We ran PET-MAD-S 1.6 (machine-learned potential) on Ti2Ru4SnGe (titanium ruthenium tin germanide) in P4/mmm, tetragonal and found that its energy of mixing from TiRu2Ge and TiRu2Sn in the Fm-3m structure is 8.016 meV/atom.